Computed values

We ran the RPA on formation and cohesion (on r2SCAN's orbitals) on C2HfNb2 [Immm, No. 71] and found that its formation energy by the RPA is -0.73 eV per atom and its cohesive energy by the RPA is 7.62 eV per atom.
We ran r2SCAN with independent particles and HSE06's gap, at long wavelengths on Sc2TiO5 [Cmc21] (gap: HSE06, wavelength: 589, thickness: 500) and found that its long-wave refractive index by independent particles is 2.01 and its long-wave birefringence by independent particles is 0.044.